Calculated properties

Within r2SCAN+rVV10, orthorhombic LaZn₃As₃(100) (No. 62) is found to have an ionization potential of 4.60 eV.
monoclinic CaY₂Te₄ (No. 10) was studied in r2SCAN+rVV10, where its computed least direct gap equals 0.88 eV.
Within the study of adsorption in HSE06+D4 (starting from r2SCAN's structures), monoclinic Hf₂ZrC₂(101̄) (No. 12) is found to have an adsorption energy of H by HSE06+D4 of -1.055 eV.
Within PBEsol, orthorhombic Ti₃AsN (No. 63) is found to have a magnetic moment of 0.00 μB/atom.